{"formula": "Ga5N2P2Sb", "sg": "Cm", "case": "neutral Ga-site vacancy (V_Ga) (site 3 of 5), calculated in a cell of 30 atoms", "xc": "MS-B86bl", "density of states within about 0.4 eV of the Fermi level [states/eV per atom]": 0.179}
{"formula": "CsNpCuS3", "sg": "Cmcm", "xc": "DFT-LDA", "density of states within about 0.4 eV of the Fermi level [states/eV per atom]": 1.085, "spin polarisation near the Fermi level [%]": 99.94, "largest spin moment on one atom [μB]": 3.153}